r²SCAN gives Li2BaSiO4 [I-42m] an energy at which optical absorption first reaches 10 per micrometre of 6.671 eV, a R(589 nm) of 7.541 %, a real refractive index (589 nm) of 1.757, an optical extinction coefficient at a wavelength of 589 nm of 0.000, a real refractive index (193 nm) of 2.173 and an optical extinction coefficient at a wavelength of 193 nm of 0.078. PBEsol predicts that C5Si2Ta2Ti [P3m1] (P3m1 site ordering, fraction of unlike pairs = 10%) has a mean density of states in a window of roughly ±0.4 eV centred on EF of 0.270 states/eV per atom and an E_rel (reference: P3m1 ordering, 20% unlike pairs) of -0.027 meV atom⁻¹. HSE06 predicts that Al4CeIrSn2 [P4/mmm] has a calculated VBM–CBM gap of 0.00 eV. r2SCAN-L predicts that AuNi2 [P-3m1] has a calculated VBM–CBM gap of 0.00 eV. MACE-MPA-0 (machine-learned potential) predicts that BrO4Sc3 [P4/mmm] (remark: doubtful: the cell is unstable against strain in DFT) has an elastic stiffness coefficient c11 of 217.2 GPa, an elastic stiffness coefficient c12 of 78.65 GPa, an elastic stiffness coefficient c13 of -0.74 GPa, an elastic stiffness coefficient c33 of 86.73 GPa and an elastic stiffness coefficient c44 of -18.79 GPa. r2SCAN+D3(BJ) gives ReS2Se4Ti2 [P3m1] a ρ_calc of 5.739 g/cm³, an average distance from each atom to its closest neighbor of 2.499 Å, a lattice parameter along the a axis of 3.393 Å, a c lattice constant of 19.21 Å and a mean Re-site bond distance (CN = 6) of 2.415 Å. PBEsol predicts that BeS3TeZn3 [Imm2] (Cm site ordering, fraction of unlike pairs = 42%) has a formation energy of -0.69 eV per atom. PBEsol gives KRhS2 [R3m] a Debye temperature ΘD from the average sound velocity of 355.4 K. PBEsol predicts that W2Ir3Co3 [P-6m2] (-1.5% biaxial strain in the (11-20) plane) has a lattice parameter along the a axis of 5.308 Å, a c lattice constant of 4.122 Å, a ρ_calc of 18.27 g/cm³, an average distance from each atom to its closest neighbor of 2.566 Å, a shortest Ir–X distance (X in the first shell) of 2.565 Å and a longest Ir bond length in the first coordination shell of 2.793 Å. HSE06 predicts that Mn2MoN [P-6m2] has a mean density of states in a window of roughly ±0.2 eV centred on EF of 0.648 states/eV per atom, a spin polarization near EF of 1.12 % and a maximum atom-resolved spin moment of 3.162 Bohr magnetons. PBEsol+DMFT predicts that LiCo2SbSe4 [I-42m] (-1% biaxial strain in the (001) plane) has a largest lasting magnetic moment of any d shell in the paramagnetic regime of 1.201 Bohr magnetons, a largest instantaneous d-shell moment m_inst of 1.762 Bohr magnetons and a m*/m_band of 2.839. PET-OMat-S (machine-learned potential) predicts that LuFeSi [I4/mmm] has a softest optical mode frequency at q = 0 (negative if unstable) of 93.37 cm-1. PET-OMat-S (machine-learned potential) gives Al2C2Nb3W [P3m1] a softest optical mode frequency at q = 0 (negative if unstable) of 70.71 cm-1. r²SCAN gives Ni2CuSn [P4/mmm] a mean density of states in a window of roughly ±0.2 eV centred on EF of 0.500 states/eV per atom, a Fermi-surface average of vF of 5.071 10⁵ m/s, a modulus of rigidity (Hill average) of 67.37 GPa, an E_Hill of 178.3 GPa, an elastic stiffness coefficient c11 of 235.5 GPa and an elastic stiffness coefficient c12 of 124.6 GPa. PET-MAD-S 1.6+D3(BJ) (machine-learned potential) gives Al3AsInP2Sb [Cm] an average volume per atom of 24.0 Å^3/atom. PBE0 gives rubidium ferrate [Cmcm] a maximum atom-resolved spin moment of 1.542 Bohr magnetons. r²SCAN gives Pb5S3Te3Zn [P3m1] a harmonic mean of the directional hole effective masses of 1.458 m₀ and a median optical transition energy of 2.911 eV. LC-ωPBE gives C6H12N2O4 [P-1] (at 2 GPa) a calculated smallest valence-to-conduction band gap at the same k-point of 10.44 eV. r2SCAN+rVV10 gives BaAu3Si [P4/nmm] a mean density of states in a window of roughly ±0.2 eV centred on EF of 0.480 states/eV per atom. As measured, ZnSe (F-43m) has a shear modulus of 29 GPa (polycrystal, 298 K) and a Young's modulus of 69 GPa. As measured, ZnSe (zincblende, F-43m) has a band gap of 2.7 eV (298 K) and a hole mass of 0.6 m_e. HSE06 predicts that ZnSe [R3m] has a calculated smallest valence-to-conduction band gap at the same k-point of 2.363 eV, a harmonic mean of the directional hole effective masses of 0.310 m₀, a modulus of rigidity (Hill average) of 28.76 GPa, an E_Hill of 74.73 GPa, an elastic stiffness coefficient c11 of 103.3 GPa and an elastic stiffness coefficient c12 of 46.07 GPa. r2SCAN+rVV10 predicts that BiGaIr2Nb2 [I-42d] (remark: doubtful) has a conduction-band effective mass of 0.27 m₀. HSE06+D3 gives Sn6H16O4P2 [P-1] (+1.5% biaxial strain in the (100) plane) a longest Sn bond length in the first coordination shell of 1.714 Å and a lattice strain perpendicular to the (100) planes of -1.743 %. r²SCAN predicts that Ga8LaSr [C2/m] (+1.5% (001) biaxial strain) has a mean density of states in a window of roughly ±0.2 eV centred on EF of 0.281 states/eV per atom. SevenNet-0 (machine-learned potential) gives Y3Pd2Cd [P4/mmm] an average volume per atom of 23.4 Å^3/atom. PBEsol predicts that PbPd8Sn3 [Pm] (uniaxially strained by -3% along [100]) has an average volume per atom of 16.6 Å^3/atom. r²SCAN gives ordered Na0.25Li0.75O [P-1] (P-1 site ordering, fraction of unlike pairs = 44%) (remark: doubtful: a label or description may not fit the structure that was computed) a formation energy of -1.45 eV per atom. r²SCAN gives CS14 [R-3m] a conduction-band effective mass of 0.69 m₀. HSE06 predicts that CdHgTe4Zn2 [Pm] (+2.4% (001) biaxial strain) has a calculated smallest valence-to-conduction band gap at the same k-point of 0.965 eV, a harmonic mean of the directional hole effective masses of 0.217 m₀, a strain energy of 8.163 meV atom⁻¹ and a mean in-plane stress (negative in compression) of 1.754 GPa. HSE06 gives I6InMnSnTl [R3] a formation energy of -0.72 eV per atom. r²SCAN predicts that F5In2Pd [P4/mmm] (-1% (001) biaxial strain) has a lattice strain perpendicular to the (001) planes of 0.302 %. Experimentally, Mg2SiO4 (Pnma) has a formation enthalpy of -2174 kJ/mol (298 K). PBEsol predicts that magnesium orthosilicate [I-42d] has a formation energy of -2.87 eV per atom. In the lab, In2S3 (β, I41/amd) shows a band gap of 2.0 eV. r2SCANh gives corundum-type indium sulfide a calculated VBM–CBM gap of 1.63 eV.